Relaxed structures from a DFT study of Hf on Si's site at the perfect screw dislocation in Si (Fd-3m)

They can include metastable forms and reference structures, such as a clean host or a free molecule. Learned potentials proposed many of the starting structures, and made any amorphous part.

The defect in the dipole's cell (HfSi575), relaxed in r2SCAN:
576
Lattice="20.3435 -18.8596 1.9249 19.8426 18.8596 -1.9245 0 0 15.3992" pbc="T T T"
Si 28.891 9.815 -0.949
Si 13.282 8.972 -0.686
Si 26.656 9.078 -0.726
Si 13.28 6.615 -0.626
Si 24.41 13.008 -0.567
Si 17.764 5.877 -0.459
Si 24.44 5.927 -0.527
Si 19.973 9.039 -0.486
Si 15.502 9.777 -0.545
Si 22.195 9.843 -0.528
Si 15.496 12.135 -0.504
Si 22.187 12.202 -0.475
Si 19.983 6.682 -0.448
Si 17.717 12.935 -0.431
Si 17.793 3.523 -0.324
Si 17.698 15.29 -0.297
Si 19.91 16.104 -0.28
Si 15.735 0.364 -0.036
Si 39.051 0.379 0.027
Si 19.85 18.456 -0.031
Si 5.598 0.439 0.083
Si 26.667 -2.716 0.342
Si 28.789 0.505 0.283
Si 13.504 -2.811 0.352
Si 5.489 2.784 0.357
Si 34.527 3.467 0.401
Si 32.31 2.641 0.528
Si 11.319 -3.701 0.641
Si 7.721 3.508 0.604
Si 11.306 -6.02 0.718
Si 7.713 5.883 0.695
Si 29.131 -6.692 0.805
Si 30.02 6.669 0.855
Si 30.023 9.029 0.926
Si 9.055 -6.686 1.047
Si 9.927 6.655 1.042
Si 9.929 9.019 0.956
Si 31.321 -5.875 1.203
Si 27.769 6.004 1.175
Si 12.161 9.773 1.195
Si 25.546 9.85 1.248
Si 12.206 2.679 1.345
Si 27.759 3.683 1.25
Si 14.41 5.846 1.345
Si 25.544 12.214 1.308
Si 6.762 -2.666 1.381
Si 16.633 6.647 1.44
Si 23.326 6.707 1.409
Si 16.625 9.004 1.396
Si 23.319 9.064 1.379
Si 18.846 9.807 1.439
Si 14.375 12.921 1.411
Si 4.543 -3.489 1.508
Si 31.12 -3.515 1.463
Si 25.575 2.792 1.529
Si 14.426 3.488 1.488
Si 21.106 5.903 1.484
Si 18.836 12.163 1.486
Si 21.054 12.967 1.474
Si 33.438 -2.833 1.614
Si 10.286 -0.549 1.6
Si 18.918 2.736 1.634
Si 21.13 3.547 1.612
Si 21.026 15.321 1.616
Si 25.509 0.431 1.83
Si 33.448 -0.479 1.858
Si 16.782 -0.431 1.947
Si 23.341 -0.384 1.903
Si 2.198 0.415 1.914
Si 12.405 0.355 1.877
Si 18.989 0.385 1.896
Si 35.678 0.35 1.942
Si 6.676 -0.341 2.03
Si 19.157 -16.128 2.188
Si 21.367 -15.315 2.204
Si 27.845 -3.564 2.201
Si 21.27 -3.544 2.189
Si 16.829 -2.784 2.174
Si 23.482 -2.731 2.206
Si 21.343 -12.962 2.33
Si 19.083 -6.703 2.327
Si 21.301 -5.899 2.33
Si 14.617 -3.589 2.283
Si 35.658 2.702 2.276
Si 4.365 3.575 2.283
Si 16.882 -12.222 2.375
Si 23.56 -12.164 2.401
Si 16.874 -9.864 2.422
Si 23.549 -9.811 2.426
Si 19.095 -9.06 2.374
Si 14.63 -5.943 2.414
Si 14.659 -13.028 2.47
Si 25.753 -6.674 2.481
Si 10.153 -2.773 2.509
Si 12.414 -9.089 2.624
Si 25.765 -9.017 2.559
Si 12.416 -6.741 2.629
Si 27.966 -5.89 2.637
Si 31.168 3.473 2.573
Si 8.815 2.867 2.65
Si 31.155 5.841 2.705
Si 28.833 0.534 2.828
Si 8.711 0.562 2.929
Si 28.894 9.827 2.906
Si 7.934 -5.867 3.039
Si 11.061 5.852 3.036
Si 32.498 -6.733 3.113
Si 28.915 2.857 3.084
Si 7.946 -3.498 3.157
Si 11.062 3.485 3.177
Si 13.285 6.637 3.228
Si 26.668 6.712 3.162
Si 13.278 8.999 3.168
Si 26.664 9.07 3.15
Si 24.444 5.929 3.33
Si 15.504 9.783 3.306
Si 22.192 9.837 3.319
Si 15.496 12.14 3.343
Si 24.407 12.998 3.272
Si 17.758 5.87 3.388
Si 19.978 6.677 3.398
Si 19.97 9.033 3.361
Si 22.185 12.195 3.372
Si 17.716 12.942 3.421
Si 34.711 -3.58 3.467
Si 3.393 -2.72 3.49
Si 15.565 2.699 3.47
Si 17.782 3.513 3.521
Si 24.463 3.574 3.452
Si 36.926 -2.784 3.566
Hf 29.744 -2.624 3.65
Si 22.251 2.765 3.556
Si 17.694 15.298 3.559
Si 19.905 16.107 3.577
Si 26.793 -0.351 3.697
Si 3.242 -0.379 3.828
Si 20.106 -0.403 3.847
Si 36.874 -0.43 3.807
Si 15.605 0.356 3.822
Si 22.299 0.413 3.818
Si 39.082 0.386 3.848
Si 19.834 18.458 3.842
Si 13.38 -0.459 3.925
Si 5.407 0.436 3.901
Si 32.56 0.421 3.913
Si 22.498 -16.094 4.103
Si 18.033 -15.348 4.145
Si 17.948 -3.57 4.113
Si 20.159 -2.755 4.084
Si 17.971 -5.924 4.246
Si 24.667 -3.521 4.172
Si 13.488 -2.803 4.202
Si 26.904 -2.707 4.225
Si 5.476 2.794 4.208
Si 18.009 -12.989 4.279
Si 24.692 -12.931 4.329
Si 20.229 -12.183 4.265
Si 20.22 -9.825 4.302
Si 22.443 -9.023 4.338
Si 15.753 -6.727 4.326
Si 22.431 -6.663 4.28
Si 34.557 3.529 4.262
Si 13.542 -12.242 4.441
Si 15.758 -9.083 4.362
Si 24.661 -5.877 4.369
Si 30.426 -0.241 4.41
Si 32.35 2.731 4.412
Si 26.916 -12.146 4.498
Si 13.539 -9.888 4.502
Si 26.916 -9.79 4.503
Si 11.256 -3.526 4.455
Si 7.66 3.686 4.489
Si 11.264 -5.901 4.554
Si 7.673 6.005 4.561
Si 29.145 -9.019 4.74
Si 29.156 -6.648 4.651
Si 30.026 6.648 4.697
Si 9.932 9.037 4.805
Si 30.021 9.012 4.769
Si 9.05 -6.669 4.905
Si 9.923 6.676 4.883
Si 31.418 -6 5.04
Si 27.812 5.874 5.036
Si 31.603 -3.682 5.147
Si 27.828 3.495 5.137
Si 12.167 9.769 5.076
Si 25.531 9.871 5.093
Si 6.77 -2.697 5.201
Si 12.214 2.649 5.221
Si 14.41 5.833 5.192
Si 16.626 9.001 5.244
Si 23.313 9.065 5.229
Si 25.529 12.225 5.161
Si 4.549 -3.504 5.345
Si 14.434 3.471 5.341
Si 21.099 5.906 5.332
Si 16.632 6.642 5.29
Si 23.318 6.707 5.258
Si 18.849 9.806 5.287
Si 18.841 12.163 5.334
Si 14.387 12.916 5.27
Si 21.062 12.971 5.322
Si 8.69 0.532 5.45
Si 25.595 2.775 5.371
Si 33.716 -2.782 5.453
Si 18.909 2.737 5.478
Si 21.122 3.55 5.456
Si 21.038 15.327 5.464
Si 25.711 0.428 5.65
Si 6.572 -0.373 5.734
Si 16.779 -0.434 5.748
Si 23.48 -0.379 5.74
Si 33.687 -0.425 5.75
Si 18.97 0.385 5.718
Si 2.198 0.414 5.812
Si 35.851 0.379 5.799
Si 12.3 0.324 5.87
Si 19.17 -16.123 6.032
Si 21.382 -15.314 6.05
Si 21.309 -3.53 6.027
Si 16.822 -2.785 6.013
Si 14.612 -3.594 6.127
Si 23.54 -2.724 6.054
Si 35.693 2.72 6.121
Si 4.361 3.573 6.138
Si 21.358 -12.957 6.178
Si 16.9 -12.195 6.228
Si 19.106 -9.043 6.227
Si 19.095 -6.689 6.18
Si 21.315 -5.885 6.183
Si 14.682 -12.985 6.332
Si 23.577 -12.154 6.251
Si 16.886 -9.842 6.274
Si 23.57 -9.798 6.277
Si 25.794 -6.655 6.337
Si 14.629 -5.949 6.255
Si 28.066 -3.51 6.345
Si 12.408 -9.09 6.446
Si 25.799 -9.017 6.407
Si 12.407 -6.733 6.43
Si 8.823 2.755 6.356
Si 28.024 -5.875 6.518
Si 10.158 -2.883 6.501
Si 31.145 3.488 6.453
Si 31.145 5.855 6.566
Si 28.891 9.813 6.748
Si 10.266 -0.578 6.777
Si 30.389 -0.519 6.817
Si 7.915 -5.864 6.897
Si 30.324 -2.858 6.924
Si 11.043 5.849 6.877
Si 32.509 -6.74 7.017
Si 7.912 -3.498 7.036
Si 11.03 3.481 6.997
Si 26.658 6.719 6.96
Si 13.288 8.96 7.018
Si 26.657 9.069 6.969
Si 28.933 2.76 7.093
Si 13.282 6.607 7.076
Si 24.409 13.007 7.133
Si 17.763 5.878 7.24
Si 24.444 5.919 7.166
Si 19.972 9.04 7.214
Si 15.506 9.772 7.157
Si 22.194 9.844 7.171
Si 15.503 12.129 7.197
Si 22.185 12.203 7.227
Si 3.413 -2.722 7.333
Si 15.581 2.708 7.328
Si 24.459 3.562 7.29
Si 19.982 6.683 7.25
Si 17.723 12.933 7.271
Si 34.767 -3.589 7.369
Si 22.245 2.761 7.393
Si 17.792 3.524 7.374
Si 17.72 15.288 7.426
Si 19.924 16.104 7.433
Si 36.959 -2.778 7.454
Si 32.443 0.35 7.643
Si 22.295 0.407 7.615
Si 13.568 -0.452 7.741
Si 3.372 -0.378 7.686
Si 20.085 -0.404 7.668
Si 26.685 -0.358 7.703
Si 36.889 -0.427 7.711
Si 15.733 0.365 7.661
Si 39.074 0.391 7.726
Si 19.857 18.456 7.673
Si 5.597 0.439 7.782
Si 20.166 -2.755 7.917
Si 22.493 -16.092 7.964
Si 18.057 -15.329 7.994
Si 17.949 -3.564 7.953
Si 24.668 -3.504 8.043
Si 13.497 -2.812 8.048
Si 18.024 -12.976 8.127
Si 20.241 -12.174 8.111
Si 20.229 -9.819 8.149
Si 22.442 -6.66 8.129
Si 17.965 -5.919 8.094
Si 28.782 0.566 8.079
Si 5.489 2.784 8.056
Si 34.542 3.485 8.105
Si 24.693 -12.93 8.189
Si 15.755 -9.078 8.213
Si 22.45 -9.017 8.186
Si 15.746 -6.722 8.177
Si 24.667 -5.861 8.217
Si 26.893 -2.684 8.171
Si 32.323 2.673 8.242
Si 13.534 -12.222 8.296
Si 11.314 -3.703 8.338
Si 7.72 3.507 8.303
Si 26.908 -12.13 8.396
Si 13.527 -9.86 8.352
Si 26.912 -9.78 8.384
Si 11.304 -6.022 8.416
Si 7.713 5.882 8.395
Si 29.151 -6.671 8.523
Si 29.147 -9.035 8.604
Si 30.019 6.673 8.555
Si 30.023 9.031 8.626
Si 9.053 -6.688 8.745
Si 9.927 6.652 8.742
Si 9.927 9.015 8.66
Si 31.365 -5.906 8.889
Si 27.766 6.009 8.878
Si 12.161 9.761 8.895
Si 25.547 9.846 8.943
Si 31.36 -3.532 9.003
Si 12.205 2.679 9.043
Si 27.758 3.691 8.954
Si 14.41 5.845 9.049
Si 25.544 12.211 9.006
Si 6.759 -2.667 9.083
Si 16.633 6.647 9.142
Si 23.327 6.704 9.102
Si 16.624 9.004 9.101
Si 23.319 9.062 9.076
Si 18.846 9.806 9.141
Si 14.378 12.911 9.111
Si 4.54 -3.489 9.21
Si 25.573 2.794 9.225
Si 14.426 3.487 9.19
Si 21.106 5.902 9.18
Si 18.833 12.162 9.193
Si 21.052 12.966 9.178
Si 33.592 -2.801 9.267
Si 10.285 -0.55 9.299
Si 18.916 2.736 9.33
Si 21.129 3.545 9.305
Si 21.026 15.32 9.331
Si 25.498 0.435 9.531
Si 33.504 -0.457 9.57
Si 16.78 -0.43 9.642
Si 23.335 -0.382 9.6
Si 2.202 0.415 9.616
Si 12.404 0.354 9.576
Si 18.987 0.386 9.588
Si 35.721 0.363 9.643
Si 6.674 -0.341 9.729
Si 19.168 -16.117 9.89
Si 21.377 -15.304 9.905
Si 21.282 -3.541 9.875
Si 16.823 -2.784 9.861
Si 23.498 -2.726 9.904
Si 21.354 -12.949 10.031
Si 19.088 -6.699 10.024
Si 21.306 -5.894 10.027
Si 14.613 -3.588 9.975
Si 35.665 2.708 9.98
Si 4.365 3.572 9.983
Si 16.89 -12.214 10.076
Si 23.571 -12.147 10.102
Si 16.879 -9.857 10.121
Si 23.569 -9.79 10.128
Si 19.1 -9.055 10.073
Si 14.628 -5.942 10.112
Si 14.667 -13.015 10.172
Si 25.791 -6.627 10.191
Si 28.051 -3.491 10.232
Si 10.153 -2.774 10.208
Si 12.414 -9.088 10.324
Si 25.788 -8.983 10.263
Si 12.415 -6.74 10.328
Si 8.815 2.865 10.35
Si 31.157 3.49 10.28
Si 28.027 -5.86 10.378
Si 31.154 5.853 10.407
Si 8.71 0.56 10.629
Si 28.789 0.577 10.564
Si 28.893 9.829 10.606
Si 7.933 -5.869 10.738
Si 11.061 5.848 10.736
Si 32.506 -6.748 10.82
Si 28.906 2.884 10.806
Si 7.946 -3.499 10.856
Si 30.245 -2.771 10.939
Si 11.063 3.482 10.876
Si 13.283 6.639 10.932
Si 26.663 6.718 10.863
Si 13.272 9.003 10.875
Si 26.663 9.075 10.85
Si 24.44 5.933 11.027
Si 15.5 9.785 11.01
Si 22.193 9.834 11.018
Si 24.408 12.997 10.971
Si 24.455 3.58 11.146
Si 17.758 5.869 11.088
Si 19.979 6.675 11.097
Si 19.971 9.031 11.061
Si 15.484 12.142 11.056
Si 22.186 12.192 11.072
Si 17.706 12.941 11.126
Si 34.702 -3.595 11.192
Si 3.392 -2.721 11.197
Si 15.566 2.698 11.17
Si 17.783 3.512 11.22
Si 36.918 -2.788 11.28
Si 22.244 2.769 11.252
Si 17.665 15.297 11.28
Si 19.886 16.104 11.287
Si 26.75 -0.336 11.413
Si 3.241 -0.381 11.531
Si 20.094 -0.401 11.541
Si 36.883 -0.434 11.515
Si 15.607 0.356 11.521
Si 22.284 0.419 11.511
Si 13.381 -0.458 11.623
Si 5.407 0.433 11.602
Si 32.498 0.355 11.597
Si 39.087 0.382 11.553
Si 19.829 18.454 11.55
Si 22.499 -16.095 11.804
Si 18.039 -15.343 11.848
Si 17.932 -3.571 11.798
Si 20.135 -2.755 11.758
Si 17.967 -5.925 11.941
Si 24.623 -3.492 11.895
Si 13.49 -2.803 11.899
Si 30.377 -0.553 11.862
Si 5.475 2.792 11.908
Si 18.011 -12.987 11.98
Si 24.69 -12.934 12.029
Si 20.231 -12.181 11.965
Si 20.22 -9.824 12
Si 22.442 -9.021 12.037
Si 15.751 -6.727 12.024
Si 22.432 -6.662 11.978
Si 26.842 -2.669 11.999
Si 34.523 3.487 11.965
Si 13.542 -12.239 12.142
Si 15.756 -9.083 12.061
Si 24.652 -5.854 12.067
Si 32.301 2.681 12.111
Si 26.912 -12.153 12.197
Si 13.539 -9.887 12.203
Si 26.91 -9.799 12.204
Si 11.258 -3.526 12.154
Si 7.66 3.682 12.189
Si 11.265 -5.9 12.254
Si 7.671 6 12.26
Si 29.144 -6.688 12.372
Si 30.02 6.654 12.398
Si 29.138 -9.046 12.451
Si 9.928 9.02 12.508
Si 30.02 9.017 12.47
Si 9.05 -6.667 12.605
Si 9.923 6.664 12.586
Si 31.391 -6.021 12.726
Si 27.803 5.892 12.745
Si 31.384 -3.703 12.825
Si 27.81 3.519 12.846
Si 12.15 9.787 12.776
Si 25.531 9.873 12.794
Si 6.774 -2.698 12.902
Si 12.216 2.649 12.922
Si 14.409 5.835 12.893
Si 16.625 9.001 12.945
Si 23.314 9.065 12.93
Si 25.53 12.226 12.861
Si 4.554 -3.505 13.047
Si 14.435 3.471 13.042
Si 21.099 5.906 13.032
Si 16.633 6.642 12.991
Si 23.317 6.708 12.958
Si 18.849 9.804 12.987
Si 18.839 12.162 13.034
Si 14.359 12.923 12.978
Si 21.061 12.969 13.021
Si 33.574 -2.82 13.122
Si 8.692 0.531 13.15
Si 25.576 2.795 13.074
Si 18.909 2.737 13.178
Si 21.12 3.551 13.156
Si 21.038 15.326 13.162
Si 25.668 0.453 13.347
Si 33.656 -0.46 13.43
Si 6.574 -0.373 13.434
Si 16.778 -0.434 13.449
Si 23.443 -0.371 13.441
Si 18.968 0.385 13.419
Si 2.194 0.409 13.516
Si 35.823 0.356 13.494
Si 12.302 0.324 13.571
Si 19.169 -16.127 13.734
Si 21.233 -3.539 13.711
Si 16.823 -2.785 13.71
Si 23.425 -2.72 13.726
Si 21.38 -15.318 13.751
Si 14.613 -3.594 13.826
Si 35.676 2.697 13.82
Si 4.358 3.567 13.838
Si 21.354 -12.962 13.878
Si 16.883 -12.215 13.928
Si 19.094 -9.056 13.924
Si 19.081 -6.701 13.877
Si 21.297 -5.894 13.876
Si 14.662 -13.016 14.031
Si 23.572 -12.161 13.951
Si 16.874 -9.858 13.973
Si 23.562 -9.806 13.976
Si 25.775 -6.663 14.028
Si 14.63 -5.948 13.954
Si 27.993 -3.507 14.032
Si 12.408 -9.089 14.146
Si 25.788 -9.024 14.105
Si 12.407 -6.731 14.13
Si 8.824 2.755 14.057
Si 27.995 -5.874 14.215
Si 10.164 -2.883 14.202
Si 31.125 3.477 14.152
Si 31.136 5.848 14.263
Si 30.366 -0.616 14.377
Si 10.268 -0.577 14.478
Si 7.917 -5.863 14.598
Si 11.044 5.847 14.579
Si 32.478 -6.715 14.73
Si 7.917 -3.498 14.736
Si 30.227 -2.92 14.685
Si 11.032 3.479 14.699
Si 26.654 6.73 14.667
Si 28.916 2.745 14.787
Si 3.413 -2.722 15.031
Si 15.583 2.707 15.028
Si 24.453 3.571 14.998
Si 34.637 -3.584 15.082
Si 22.24 2.768 15.098
Si 36.869 -2.788 15.154
Si 32.386 0.309 15.301
Si 22.285 0.415 15.324
Si 13.571 -0.452 15.443
Si 3.373 -0.379 15.387
Si 20.079 -0.403 15.374
Si 26.649 -0.365 15.379
Si 36.857 -0.438 15.413
Si 20.148 -2.755 15.626
Si 22.49 -16.097 15.665
Si 18.042 -15.344 15.692
Si 17.937 -3.566 15.659
Si 24.504 -3.538 15.683
Si 18.011 -12.991 15.826
Si 20.228 -12.188 15.81
Si 20.213 -9.834 15.847
Si 22.414 -6.682 15.824
Si 17.962 -5.922 15.794
Si 24.688 -12.938 15.888
Si 15.751 -9.083 15.913
Si 22.431 -9.036 15.883
Si 15.743 -6.726 15.877
Si 24.629 -5.888 15.905
Si 13.526 -12.232 15.995
Si 26.903 -12.14 16.094
Si 13.523 -9.867 16.051
Si 26.902 -9.792 16.08
Si 29.136 -9.049 16.3
